Computed values

| Formula | Symmetry | Case | Functional | Result |
|---|---|---|---|---|
| SrCuPF | P4/mmm | - | r2SCAN+rVV10 | width of the transparency window above the lowest plasmon 0.13 eV; hyperbolic window width ΔE 0.76 eV; CIELAB chroma 17; lightness in CIE L*a*b* colour space 52; a* (CIE 1976 L*a*b*) 2; b* -17 |
| Sr3YO4 | #221 | - | r²SCAN | width of the transparency window above the lowest plasmon 2.85 eV; hyperbolic window width ΔE 0.00 eV; CIELAB chroma 63; lightness in CIE L*a*b* colour space 42; a* (CIE 1976 L*a*b*) 38; b* 49 |
| Y2AlGe2 | #127 | spin-orbit: if heavy | r²SCAN | minimum eigenvalue of the electron-phonon resistivity tensor ρ_e-ph at 300 K 41.21 uOhm cm; resistivity anisotropy ρ_max/ρ_min 1.68; Ziman resistivity ρ_e-ph at T = 77 K (r²SCAN plus SOC correction, if any) 8.72 uOhm cm; phonon-limited TCR at 300 K (r2SCAN, including any SOC correction) 0.363 % per K; Drude relaxation time at 300 K (r2SCAN, with any spin-orbit correction) 8.4 fs; ω_p (r2SCAN + SOC correction, if any) 3.20 eV |
| InSnGeAs (11-20) surface | #160 | - | r2SCAN+rVV10 | specific surface energy 0.82 J/m² |